PET-OMAD-S (machine-learned potential) run on VHf3N [C2/m] (remark: without LO-TO splitting) finished: highest Γ-point phonon frequency = 657 1/cm
SevenNet-0 (machine-learned potential) run on tetragonal dichromium boride, +1% axial strain in the [001] direction finished: strain-induced change in total energy = 0.719 meV/atom, uniaxial stress (tension positive) = 2.396 GPa
PET-OMat-S (machine-learned potential) run on Al5InP3Sb3 [P3m1] finished: single-crystal elastic constant C44 = 26.74 GPa, isotropic Poisson ratio (VRH) = 0.275, Vickers hardness (empirical model) = 4.476 GPa, polycrystalline longitudinal sound velocity = 5.040 km/s, transverse acoustic velocity v_T in polycrystalline form = 2.809 km/s, Debye temperature Θ_D from the average sound velocity = 314.0 K
HSE06 run on Co4Al3Ni3 [P3m1] finished: calculated band gap = 0.0 eV
mBEEF run on PtTiSe2Te2 [Cm] finished: calculated band gap = 0.0 eV
PET-MAD-S 1.6 (machine-learned potential) run on Sn2Sb2Te3S2 [Cm], -1.5% biaxial strain in the (100) plane finished: mean atomic volume = 31 Å3/atom
r²SCAN run on MgGe2O5 [P-1] finished: hole eff. mass (directional harmonic avg.) = 2.844 m_e
HSEsol run on Ag2ZnSiSe2Te2 [C2] finished: calculated band gap = 1.1 eV
PET-OMat-S (machine-learned potential) run on Co2CuAl4 [C2/m] finished: E_f = -0.2 eV per atom
LDA run on Co2RhTa [P4/mmm], (100) biaxial strain, ε = -1% finished: calculated band gap = 0.0 eV
HSE06 run on ZnMgSc6O2 [Fm-3m], (110) biaxial strain, ε = +1.6% finished: mean atomic volume = 18 Å3/atom
HSE06 run on CaBaSeTe [P21/m], Pm ordered phase, 50% dissimilar pairs finished: calculated band gap = 2.3 eV
GGA-PBEsol run on Pt7Fe2 [P-31m], +0.5% axial strain in the [0001] direction finished: calculated band gap = 0.0 eV
r2SCAN+rVV10 run on SnTiCa2O6 [Fm-3m], in the unit cell of Pb2TiSnO6 (remark: doubtful) finished: average electron effective mass = 2.44 m_e
r²SCAN run on AlHfGe [Cmcm], (001) biaxial strain, ε = -0.75% finished: longest Hf bond length in the first coordination shell = 3.282 angstrom, strain along the (001) plane normal = 0.705 %
r2SCAN+D3(BJ) run on Mo2TiHfO10 [P-1] finished: E_f = -2.6 eV per atom